Simulation summary

Q: What does transition-state theory on rev-vdW-DF2//r2SCAN+rVV10 give for H2 adsorbed on TiN(111) covered by a full O layer sitting where the next N layer would be, one-third H-terminated, with the O-MoOCl<sub>3</sub>* formed by O-H* + MoOCl<sub>4</sub> → O-MoOCl<sub>3</sub>* + HCl (0.93 nm² supercell, gas pressure 10 Pa) (remark: not checked against measurements; the precursor's own reaction is doubtful)?
A: The log10 of the equilibrium fractional coverage by the intact molecule, ignoring reactions (250 °C) is -7.6.